First-principles data

(001)-oriented orthorhombic AlP<sub>3</sub>Si surface (Pnma, No. 62), slab thickness = 12.1 Å
functional: DFT-LDA
remark: doubtful: it includes the strain energy of another functional's geometry
surface energy σ: 0.89 J m⁻²

(11-20)-oriented rhombohedral CGe<sub>2</sub>Si<sub>7</sub> surface (R3m, No. 160), slab thickness = 7.5 Å
functional: SCAN+rVV10
remark: doubtful: it includes the strain energy of another functional's geometry
surface energy σ: 1.26 J m⁻²

(001)-oriented tetragonal GaNb surface (I4<sub>1</sub>/amd, No. 141), slab thickness = 14.8 Å
functional: GGA-PBEsol
surface energy σ: 2.43 J m⁻²

(10-10)-oriented hexagonal Cd<sub>3</sub>S<sub>2</sub>Se surface (P6<sub>3</sub>mc, No. 186), slab thickness = 3.6 Å
functional: r²SCAN
surface energy σ: 0.32 J m⁻²

(11-20)-oriented hexagonal Ga<sub>2</sub>HfPt<sub>4</sub>Y surface (P-6m2, No. 187), slab thickness = 6.4 Å
functional: HSE
remark: doubtful: it includes the strain energy of another functional's geometry
surface energy σ: 1.65 J m⁻²

Bi2SbTe (R-3m), (11-20) surface, 11.5 Å film
functional: HSE
remark: doubtful: it includes the strain energy of another functional's geometry
surface energy σ: 0.20 J m⁻²

(110)-oriented tetragonal AlRu<sub>3</sub>Ta<sub>4</sub> surface (P4/mmm, No. 123), slab thickness = 10.6 Å
functional: HSEsol
remark: doubtful: it includes the strain energy of another functional's geometry
surface energy σ: 2.27 J m⁻²

(101)-oriented rutile O<sub>2</sub>W surface (P4<sub>2</sub>/mnm, No. 136), slab thickness = 4.7 Å
functional: r2SCAN+SOC
surface energy σ: 1.34 J m⁻²

(010)-oriented monoclinic In<sub>2</sub>Zn<sub>4</sub>Zr<sub>3</sub> surface (C2/m, No. 12), slab thickness = 4.4 Å
functional: r²SCAN
surface energy σ: 1.37 J m⁻²

(110)-oriented tetragonal AgAlLaY surface (P4mm, No. 99), slab thickness = 7.6 Å
functional: DFT-LDA
remark: doubtful: it includes the strain energy of another functional's geometry
surface energy σ: 1.13 J m⁻²

(001)-oriented monoclinic CoCu<sub>3</sub>Sn<sub>6</sub> surface (P2<sub>1</sub>/c, No. 14), slab thickness = 13.7 Å
functional: HSE
remark: doubtful: it includes the strain energy of another functional's geometry
surface energy σ: 0.76 J m⁻²

CrAsTe (Pca21), (100) surface, 6.3 Å film
functional: r²SCAN
surface energy σ: 0.64 J m⁻²

Sc4Co (I4/m), (101) surface, 11.9 Å film
functional: PET-OMat-S (machine-learned potential)
surface energy σ: 1.34 J m⁻²

(11-20)-oriented trigonal LaP<sub>2</sub>Pt<sub>2</sub>Sr surface (P-3m1, No. 164), slab thickness = 4.1 Å
functional: r2SCAN+SOC
remark: doubtful: it includes the strain energy of another functional's geometry
surface energy σ: 1.14 J m⁻²

(100)-oriented tetragonal AuCuSi<sub>2</sub>Sr surface (I-4m2, No. 119), slab thickness = 8.5 Å
functional: WC
remark: doubtful: it includes the strain energy of another functional's geometry
surface energy σ: 1.25 J m⁻²

MoPAs (Cmc21), (010) surface, 11.5 Å film
functional: r²SCAN
surface energy σ: 1.07 J m⁻²